Sc-doped polar orthorhombic HfO2 (Pca2₁) with Sc on 6.25% of cation sites and charge-compensating vacancies on 1.56% of O sites, biaxially strained (+1%) (111) film, single Hf30Sc2O63 SQS, coherent polarization reversal, O-crossing path through Pbcm (cation planes traversed)
functional: r2SCAN+rVV10
remark: not checked against measurements
ferroelectric switching energy barrier: 172.7 meV per formula unit
ΔE(reversed − initial), same dopant site occupancy: -1.1 meV per formula unit
half of the polarisation reversal 2P_s along the c-axis: 68.7 μC cm⁻²
out-of-plane spontaneous polarization: 39.5 μC cm⁻²

gaseous GeMeF, name: fluoro(methyl)germanium
functional: binary-encounter-Bethe (BEB) theory on G0W0 levels//ωB97X-D3(BJ)
remark: not checked against measurements
electron energy at which the ionization cross section peaks: 76 eV

Gd-doped polar orthorhombic HfO2 (Pca2₁) with Gd on 6.25% of cation sites and charge-compensating vacancies on 1.56% of O sites, (001)-oriented film at +2% biaxial strain, single Hf30Gd2O63 special quasirandom structure, lowest unconstrained polarization-switching path found for 32 formula units
functional: r2SCAN+rVV10
remark: not checked against measurements; the path passes a structure below both polar states; its saddle is one of uniform reversal
ferroelectric switching energy barrier: 12.1 meV per formula unit

chlorinated α-Al2O3(0001) with 5.1 terminal Cl/nm² and 5.1 bridging OH/nm², reaction O-H* + Ti(OiPr)4 → O-Ti(OiPr)3* + iPrOH (first ligand exchange), 1.37 nm² supercell
functional: transition-state theory on HSE06-D3(BJ)//r2SCAN+rVV10
remark: r2SCAN+rVV10 missed its lab check on barriers; a higher saddle may lie on the way; a lower path may exist; the saddle covers only a later part of the step
base-10 logarithm of the rate constant (s⁻¹) at 100 °C, with an intermediate as the initial state: -33.8
base-10 logarithm of the rate constant (s⁻¹) at 200 °C, with an intermediate as the initial state: -23.8
base-10 logarithm of the rate constant (s⁻¹) at 300 °C, with an intermediate as the initial state: -17.3
base-10 logarithm of the rate constant (s⁻¹) at 400 °C, with an intermediate as the initial state: -12.7

an extra Rh atom in amorphous TiSi2O6, charge +2, Fermi level at mid-gap, mean over cells' lowest sites
functional: PBEsol on r2SCAN geometries
remark: not checked against measurements; a learned potential made the glass
incorporation energy with respect to bulk Rh: 2.91 eV
E_sol vs. isolated Rh atom: -3.76 eV

a shorted capacitor of wurtzite Al0.67Sc0.33N (0001) between Mo(110) electrodes, 8 cation planes thick, ordered alloy with zigzag chains of the rarer cation, bcc Mo strained to fit the film, abrupt single-domain model, with Ta in place of the metal of the electrode's first plane at its top interface, polarized toward the top interface, planes counted from the interface that the polarization points away from
functional: r2SCAN+rVV10
remark: not checked against measurements
mean Bader charge per cation in cation plane 7: 2.22 e
mean Bader charge per cation in cation plane 8: 1.97 e

the reaction TiI4* → TiI3* + I* on Al-terminated γ-TiAl(110) precovered with 17.5 Al per nm², 1.37 nm² cell
functional: harmonic transition-state theory on RPBE//rev-vdW-DF2
remark: an adsorbed state may be short-lived; it may split as it lands; may be too fast, as any rise to the separated fragments isn't counted; DFT didn't follow the whole path
log10 k_fwd (s⁻¹) at 200 °C: 12.0
log10 k_fwd (s⁻¹) at 300 °C: 12.1
log10 k_fwd (s⁻¹) at 400 °C: 12.1

β-Si3N4(0001) functionalized with NH2 at 6.0/nm² and NH at 6.0/nm², band of the C-C stretch of CH2 bonded to C and Ru (mixed with the umbrella of CH3 bonded to C; scissor of CH2 bonded to C and Ru; the higher in wavenumber of 2 such; one mode per cell) at the reacting site after the step Ru(dmbd)(CO)3 → Ru(dmbd)(CO)2* + CO (dmbd = 2,3-dimethylbutadiene), 1.5 nm² surface cell
functional: r2SCAN+rVV10
remark: such values missed their lab check in r2SCAN+rVV10; the product may have lower forms
harmonic frequency ω: 1342 cm⁻¹

second transition state in the aqueous cleavage of the Si-H bond of SiH(NH2)2-H (a cluster model of hydrogen-rich nitride or polysilazane) by HF2⁻, 3 further explicit waters, etchant at 1 mol/L, associative path; at this point: Si-O forms and 2 H transfers
functional: B3LYP-D4/C-PCM
Si–H(leaving group) distance: 1.496 Å
magnitude of the imaginary frequency ν‡: 1019 cm⁻¹
length of the forming Si–O bond: 2.096 Å
angle of the bond being formed to the leaving-group bond: 82 °

amorphous In-Ga oxide (In:Ga = 1:2), O atom (bonded to 2 In and 2 Ga at 1.95 to 2.25 Å), defect-free, quenched sample 6
functional: LAK on r2SCAN geometries
remark: such values missed their lab check; a learned potential made the glass
¹⁷O quadrupolar coupling constant C_Q: 2.59 MHz

ordered Ga0.75Al0.25P [P-43m, #215], C substitutional on Ga, ordered alloy
functional: r2SCAN
carbon Bader net charge at a total defect charge of +1: -1.09 e
carbon Bader net charge at a total defect charge of 0: -1.39 e
carbon Bader net charge at a total defect charge of -1: -1.79 e

As vacancy near the interface of pseudomorphic In0.5Ga0.5P on GaAs(001), 7.7 Å into the GaAs from interface 1, at a site bonded to 4 Ga, Fermi level at the VBM of GaAs, against grey As
functional: HSE06
remark: one site in one model; not checked against measurements
defect formation energy in charge state +3: 3.15 eV
defect formation energy in charge state +2: 3.24 eV
defect formation energy in charge state +1: 3.01 eV
defect formation energy in charge state 0: 3.76 eV
defect formation energy in charge state -1: 4.38 eV

fluorinated (-111) surface of monoclinic HfO2 with 18.3 fluorine atoms per square nanometer, one impact of a neutral 25 eV Ar atom, incident 30° off normal, on a line 1.02 Å from F 1.2 Å above the top and 1.97 Å from F 1.0 Å above the top, slab at 0 K, depth measured down from the highest host atom, negative above it
functional: r2SCAN molecular dynamics
remark: the total energy wasn't well conserved; one trajectory, not a mean
kinetic energy of the projectile at t = 33.1 fs: 11.61 eV
kinetic energy of the projectile at t = 43.4 fs: 5.44 eV
kinetic energy of the projectile at t = 79.5 fs: 2.82 eV
kinetic energy of the projectile at t = 95.4 fs: 3.07 eV
kinetic energy of the projectile at t = 112 fs: 3.29 eV
kinetic energy of the projectile at t = 145.5 fs: 3.36 eV

gaseous SnH2(NH3), name: amminedihydridotin
functional: binary-encounter-Bethe (BEB) theory on G0W0 levels//ωB97X-D3(BJ)
remark: not checked against measurements
Maxwellian electron-impact ionization rate coefficient at Te = 2 eV: 1.1e-15 m³/s
Maxwellian electron-impact ionization rate coefficient at Te = 3 eV: 5.9e-15 m³/s
Maxwellian electron-impact ionization rate coefficient at Te = 5 eV: 2.6e-14 m³/s
Maxwellian electron-impact ionization rate coefficient at Te = 10 eV: 9.5e-14 m³/s

wurtzite-phase Al0.67Sc0.33N (0001) layer between two grounded Ti-terminated TiN (111) contacts, 8 cation planes thick, ordered alloy with zigzag chains of the rarer cation, rock-salt TiN strained to fit the film, abrupt single-domain model, polarized from bottom to top, with one added H atom in the layer of cation plane 2 from the bottom, one per 55 Å², neutral cell, planes counted from the interface that the polarization points away from
functional: r2SCAN+rVV10
remark: not checked against measurements; the electrode is strained by up to 5.6%
out-of-plane component of the cation–anion relative polar displacement for cation layer 7: 0.54 Å
out-of-plane component of the cation–anion relative polar displacement for cation layer 8: 0.58 Å

reaction TaCp(CO)3* → TaCp(CO)2* + CO* on N-terminated ε-TaN(10-11)
functional: rev-vdW-DF2
remark: this method missed its lab check; the saddle has no imaginary mode on a rigid slab; an earlier saddle may be higher
activation energy from the adsorbed reactant: 0.23 eV